Computed values

formula; symmetry; theory; result
WTeS/WTe2 bilayer; -; r2SCAN+rVV10 with HSE06 band edges; conduction-band offset (WTeS minus WTe2) -0.713 eV
TiFe6Ge6; P6/mmm; DFT-r2SCAN; bulk modulus B0 142 GPa